Calculated properties

Formula & Space group & Theory & Formation energy [eV/atom] & experimental value \\
\hline
BiBO3 & P21/c & HSE06+D3 & -1.90 & - \\
intermetallic TbAuCd & P-62m & r²SCAN & -0.75 & - \\
intermetallic Tb3Pt4Ga4 & Immm & r²SCAN & -1.14 & - \\
chromium titanium nitride CrTi15N8 & Imm2 & r²SCAN & -1.39 & - \\
In4SbTe3 & I4/mmm & r²SCAN & -0.34 & - \\
magnesium tin oxide MgSn2O5 & Cmcm & r²SCAN & -2.10 & - \\
lithium chromium vanadium oxide Li3Cr2VO6 & C2/m & r²SCAN+U & -2.43 & - \\
TiFe5 & F-43m & r²SCAN & -0.10 & - \\
barium aluminum silicide Ba4AlSi3 & Pmm2 & revTPSS & -0.43 & - \\
terbium rhenium boride TbReB4 & Pbam & r²SCAN & -0.65 & - \\
scandium bismuth selenide Sc2BiSe & P-6m2 & r²SCAN & -1.28 & - \\
zirconium tantalum selenide ZrTaSe4 & P2/m & r²SCAN+rVV10 & -1.21 & - \\
bismuth scandium aluminum nitride BiSc12Al11N24 & Pm & HSE06 & -1.47 & - \\
HgCuAgGeS4 & I-4 & r²SCAN & -0.34 & - \\
CaB4O7 & Pmn21 & HSE06 & -2.70 & CaB4O7 (P21/c): formation enthalpy -3360.3 kJ/mol, or -2.9023 eV/atom (single crystal, 298 K) \\
Sr3Co2O4Cl2 & I4/mmm & r²SCAN & -2.28 & - \\
Ti4SiN2 & P63/mmc & r²SCAN & -1.33 & - \\
silver copper sulfide Ag3CuS2 & I41/a & r²SCAN & -0.15 & - \\
Nb8ScCo7Sr16O48 & Fm-3m & r²SCAN+U & -2.88 & - \\
intermetallic Fe3GaAl2 & P4/mmm & r²SCAN & -0.20 & - \\
yttrium indium nitride Y3InN & Pm-3m & r²SCAN+rVV10 & -1.22 & - \\
ordered In0.75Ga0.25Sb & I-42m & r²SCAN+rVV10 & -0.20 & - \\
yttrium scandium selenide YScSe3 & Pnma & r²SCAN & -2.06 & - \\
InCuSiTe4 & I-4 & HSE06+D3 & -0.21 & - \\